Calculated properties

compound	system	functional	remark	result
entrance-channel complex of the gas-phase HfFI3 + HF → HfF2I2 + HI protolysis	singlet	ωB97X-D3(BJ)	-	H-I internuclear distance for the bond formed in going from reactants to products 2.52 Å; H–I Mayer BO (bond made in the reaction) 0.09
InGaZnO4 (R3m) with Pb on 6.25% of the Zn sites (7.7×10²⁰ cm⁻³)	crystal with Ga and Zn in separate layers, periodic array of neutral dopants, at the undoped r2SCAN lattice, site symmetry m, no spin-orbit coupling	LAK on r2SCAN geometries	not checked against measurements; the conduction band edge is ill-defined	ΔEC on doping, lowest sublevel of the split edge -0.939 eV; spectral weight (split conduction band edge, lowest level) 32 %; shift of the second-lowest split CBM level upon doping 0.347 eV; spectral weight of the first excited sublevel of the split conduction band minimum (CBM) 67 %